{"compound": "GaNi7P2", "space_group": "I4/mmm, tetragonal", "method": "DFT-r2SCAN", "bulk modulus [GPa]": 204}